DFT results

crystal & case & functional & remark & result \\
\hline
bare Ni(111) & surface Ni atom (bonded to 9 Ni, and to C and Mo of the adsorbate; 0.1 Å above the adsorbate-free surface's top heavy atom; one of 2 alike) beside reacted Mo(CO)6 (split into C5MoO5 (on Ni) and CO (on Ni)), coverage 1.20 per nm² & RPBE ΔSCF on r2SCAN+rVV10 geometries & its lab check passed, but had no case like this; its calibration, in a metal, may not carry over; other products may be lower; about the mean of a spin-split line & Ni 2p3/2 core-level binding energy (CLBE, Fermi-level reference, aligned to one measured peak) 851.86 eV \\
InGaZnO4 (R3m) with Ce on 11.1% of the Zn sites (1.4×10²¹ cm⁻³) & crystal with Ga and Zn in separate layers, periodic array of neutral dopants, at the undoped r2SCAN lattice, no spin-orbit coupling & TASK on r2SCAN geometries & the same calculation in HSE06 missed its lab check & absorption-edge blueshift of the pristine host in the rigid-band approximation (RBA) at equivalent electron doping 1.265 eV; optical effective mass of the undoped host in the rigid-band approximation at the same electron concentration 0.476 m0; unscreened plasmon energy of the undoped host at matched electron density in the rigid-band approximation (RBA) 1.99 eV \\